DFT results

Ba2CaS3 [Immm], keeping the Ba2SrS3 lattice by PBEsol => calculated minimum direct energy gap 2.191 eV
Zn8SeTe7 [P3m1], ε_biax = -2% in the (10-10) plane by DD-r2SCANH => calculated minimum direct energy gap 1.860 eV
W2MoS5Te [Cm] by GFN1-xTB (tight binding) => V/N 18 Å3/atom
ZrNbGa4 [F-43m] by SCAN+rVV10 => V/N 16 Å3/atom
LiYBr4 [C2/m] by HSE06+D3 (remark: without LO-TO splitting) => highest phonon wavenumber at q = 0 (without LO–TO splitting) 264 1/cm
Mo4Ir3Pt [Fmm2] by HSE06 (remark: doubtful: it includes the strain energy of another functional's geometry) => ΔHf -0.4 eV per atom
NaAg2InCl6 [R3] by vdW-DF3-opt2 => ΔHf -1.1 eV per atom
Ru2RhNiAl4 [Pmm2] by HSE06 => ΔHf -1.0 eV per atom
Mg2La2Pd [I4/mmm] by SCAN => N(E) within ~0.2 eV of EF 0.807 states/eV per atom
Zr2N2O [C2/m] by AM05 => ΔHf -2.3 eV per atom
Pb5ZnSe2Te4 [P3m1] by PET-OMAD-S (machine-learned potential) => ΔHf -0.2 eV per atom
Ti2AgPtGa2 [P-6m2] by SevenNet-l3i5 (machine-learned potential) => ΔHf -0.5 eV per atom